Calculated properties

formula  symmetry  system  functional  remark  Sharvin conductance per unit width [G₀/nm]  ballistic electrical conductance divided by cross-section area [×10¹⁵ S/m²]  per-area ballistic conductance ratio (G/A)/(G/A)_bulk  σ/σ_bulk in the constant relaxation time approximation with τ = τ_bulk
tetragonal Al3Hf  I4/mmm  isolated 0.47 nm thick (112) slab, D0_22, 2 atomic layers thick, T = 300 K, transport along [1-10]  PBEsol + non-self-consistent spin-orbit coupling on rescaled r2SCAN geometries  not checked against measurements  2.23  0.368  0.807  0.553